First-principles data

* (101) surface of α-cristobalite SiO2 with a single-silanol density of 4.9 nm⁻², C atom (in C12H31MoN4; bonded to N and 3 C; C-N 1.48 Å, C-C 1.52 to 1.53 Å) of the adsorbed product of the step O-H* + Mo(NtBu)2(NMe2)2 → O-Mo(NtBu)(NHtBu)(NMe2)2*, adsorbed at a surface density of 0.61 × 10¹⁴ per cm²: HSE06 ΔSCF on r2SCAN+rVV10 geometries (remark: its lab check passed, but had no case like this; the product may have lower forms) C 1s core-electron binding energy (CEBE) from the adsorbate-free substrate's vacuum level on a scale anchored to one measured line 291.20 eV